Computed values

[r²SCAN] Ca₂IrAu (space group No. 123): average Ca Bader charge = 1.33 e, average Ir Bader charge = -1.60 e, average Au Bader charge = -1.06 e
[r²SCAN] CaPt₂InGe (space group No. 129): second-order elastic constant C11 = 126 GPa, second-order elastic constant C12 = 75.6 GPa, second-order elastic constant C13 = 108 GPa, second-order elastic constant C33 = 173 GPa, second-order elastic constant C44 = 31.7 GPa, second-order elastic constant C66 = 8.1 GPa
[r²SCAN] stannite-type CuZn₂GaSe₄: average Bader volume of Cu = 15.4 Å³, average Bader volume of Zn = 14.6 Å³, average Bader volume of Ga = 14.7 Å³, average Bader volume of Se = 29.7 Å³
[HSE06] AgCuGeSe₃ (space group No. 9): computed band gap = 0.45 eV
[r2SCAN shifted to the HSE06 gap] Gd₂Cu₂O₂SeS (space group No. 99): ordinary index n_o at 589 nm (E ⊥ c) = 2.80, n (E ∥ c, λ = 589 nm) = 2.66
[r²SCAN] Zr₂Ni₄InAl (space group No. 164) (remark: metallic, and in good metals electrons carry most of the heat): Pugh's ratio B/G = 2.46, longitudinal acoustic velocity = 5.59 km s⁻¹, shear-wave speed c_s = 2.87 km s⁻¹, v_m = 3.22 km s⁻¹, characteristic Debye temperature Θ = 386 K, lower limit of lattice thermal conductivity = 1.0 W/(m·K)
[r2SCAN+U] BaCoO₂ (space group No. 152): spacing between the uppermost valence band and the next one of like spin = 0.00 eV
[r²SCAN] Ba5Ta2O10 (space group Cmc21): electron DOS mass m_de = 0.89 m0, effective conduction band density of states (300 K) = 2.1e+19 cm⁻³, energy difference between the first and second conduction bands = 0.08 eV, hole effective mass m_h* = 24 m0, hole density-of-states effective mass = 18 m0, VB effective density of states at room temperature = 1.9e+21 cm⁻³
[r2SCAN+rVV10] UTe2Br2 (space group P-1): computed minimum direct band gap = 0.82 eV, computed electronic band gap E_g with SOC included = 0.68 eV
[r²SCAN] Ti₅Ag (space group No. 65): Ti 3d PDOS at E_F (states/eV/Ti atom) = 0.63, Ag 4d PDOS at E_F (states/eV/Ag atom) = 0.059
[r²SCAN] Ni7Pt4 (space group P-1): Drude plasma energy ħΩ_p = 4.73 eV, root mean square (RMS) electron velocity on the Fermi surface = 3.42 ×10⁵ m/s, λ × ρ_0 = 10.1 ×10⁻¹⁶ Ω m², minimum unscreened plasma frequency = 4.51 eV, maximum plasma energy ħω_p = 4.87 eV, ρλ product along the best axis = 9.66 ×10⁻¹⁶ Ω m²
[r²SCAN] Mg₅Pd₄Ag (space group No. 123): average Bader volume of Mg = 5.7 Å³, average Bader volume of Pd = 26.5 Å³, average Bader volume of Ag = 27.6 Å³
[r²SCAN] YAu₄In (space group No. 65): volume-normalized absorption cross section of a small nanosphere in water (400–700 nm) = 18 μm²/μm³, volume-normalized absorption cross section of a small nanosphere in water (700–1350 nm) = 4.5 μm²/μm³
[r²SCAN] AgCd3(CO3)4 (space group C2): μ_0M_s = 0.049 T, electron spin polarisation at ε_F = -94 %
[r²SCAN] Nb6FeGa2 (space group P-62m): Curie temperature = 99 K, T_MF = 142 K, Weiss constant θ = 142 K, spin wave (SW) bandwidth W_SW = 145 meV
[r2SCAN+rVV10 shifted to the HSE06 gap] VHTeSe (space group No. 160): RI (long-wavelength limit) = 3.87, electronic contribution to the dielectric constant = 15.0, real part of the complex refractive index at 589 nm = 5.18, long-wavelength Δn = 0.701, double refraction for 589 nm light = 1.806, direct optical absorption onset E_onset at 1 μm⁻¹ = 1.79 eV
[r2SCAN+U] SrCoAsO₆ (space group No. 149): V_zz at the Sr nucleus = -6.72 ×10²¹ V/m², η_Q(Sr) = 0.00, magnitude of the Sr quadrupole coupling constant = 49.5 MHz, highest Sr NQR frequency = 8.26 MHz, V_zz at the Co nucleus = -15.3 ×10²¹ V/m², η_Q(Co) = 0.02
[r2SCAN+U] Y₂MgNiO₆ (space group No. 14): V_zz at the Ni nucleus = 1.07 ×10²¹ V/m², η_Q(Ni) = 0.10, magnitude of the Ni quadrupole coupling constant = 4.18 MHz, highest Ni NQR frequency = 2.09 MHz
[r²SCAN] Mg₂Ir₂Ge (space group No. 71): V_zz at the Mg nucleus = -1.36 ×10²¹ V/m², η_Q(Mg) = 0.79, magnitude of the Mg quadrupole coupling constant = 6.53 MHz, highest Mg NQR frequency = 1.79 MHz, V_zz at the Ge nucleus = 23.3 ×10²¹ V/m², η_Q(Ge) = 0.49
[r²SCAN] BaAg₄ (space group No. 69): width of the hyperbolic frequency range = 0.00 eV, absorptive part ε_2 of the interband dielectric function averaged from 800 to 2500 nm = 36
[r2SCAN+U] RbNa₂NpI₆ (space group No. 146): distance to the convex hull = 28 meV per atom, theoretical density = 4.24 g/cm3
[r²SCAN] La₂Ir₄AuGe₃ (space group No. 115): La 5d PDOS per atom integrated over occupied states = 2.1, normalized first moment of the occupied La 5d projected density of states about E_F = -3.02 eV, La 4f PDOS per atom integrated over occupied states = 0.2, normalized first moment of the occupied La 4f projected density of states about E_F = -2.01 eV, Ir 5d PDOS per atom integrated over occupied states = 8.1, normalized first moment of the occupied Ir 5d projected density of states about E_F = -2.84 eV
[r2SCAN+rVV10 shifted to the HSE06 gap] PrYCl₃ (space group No. 12): refractive index at 589 nm for light polarized along b = 2.00, refractive index for 589 nm light polarised at an angle of 17° to the a-axis = 1.74, refractive index (589 nm, 45° from c) = 2.86
[r²SCAN] SrPt₆Ga₁₂ (space group No. 166): real part of the relative permittivity at 633 nm = 2.4, imaginary permittivity ε″ at 633 nm = 31